First-principles data

With PBE, we obtain for Cs2Pt (space group P42/mnm) a theoretical band gap of 1.24 eV.

With HSE06, we obtain for Hg2SO4 (space group P2/c) a theoretical band gap of 3.41 eV.

Calculations on MgCoCl4 (space group P2/m) with r2SCAN+U yield a formation energy of -1.61 eV per atom.

With r2SCAN+rVV10, we obtain for Na4Ag3Cl7 (space group I4/mmm) a volume of 21.2 Å³ per atom.

With r2SCAN, we obtain for ThNF (space group R-3m) a volume of 17.2 Å³ per atom.

With PBE, we obtain for Ba2SmMoO6 (space group Fm-3m) a density of 6.56 g/cm³, an energy above competing phases of -1 meV/atom and a states at Fermi level of 0.33 per eV per atom.

With r2SCAN+U fit to orders, we obtain for MnFe2O4 (space group Cmcm) a Curie-Weiss temperature by the fit to orders of -762 K. Experimentally, MnFe2O4 (spinel, Fd-3m) has a Curie-Weiss temperature of 580 K (polycrystal, magnetic susceptibility).

With DFT (HSE06), we obtain for Mn3O4 (space group I41/amd) (start: HSE06) a band gap of the HSE06 run from which G0W0 starts of 2.76 eV.

With HSE06, we obtain for TlF3 (space group Fm-3m) a formation energy of -1.37 eV per atom. As measured, TlF3 (orthorhombic, Pnma) has a formation enthalpy of -573 kJ/mol.

Calculations on BaZnO2 (space group I-42d) with HSE06 yield a theoretical least direct gap of 3.94 eV.

With r2SCAN+rVV10, we obtain for AgHgAsS3 (space group Cc) a formation energy of -0.20 eV per atom.

Calculations on LiOsBr2F4 (space group I4/m) with r2SCAN yield a density of 4.53 g/cm³ and a cohesive energy of 3.75 eV/atom.

With r2SCAN+U, we obtain for VSiO3(PO4) (space group P1) a theoretical band gap of 2.07 eV.

Calculations on FeNi2Al3 (space group P-3m1) with r2SCAN yield a volume of 11.8 Å³ per atom.

Calculations on GdPd2Ge2 (space group I4/mmm) with PBE yield a density of 9.08 g/cm³, an energy above competing phases of -26 meV/atom, a cohesive energy of 4.52 eV/atom and a states at Fermi level of 0.61 per eV per atom.

With HSE06, we obtain for KPd2F6 (space group R-3) a magnetic moment of 0.00 μB per atom.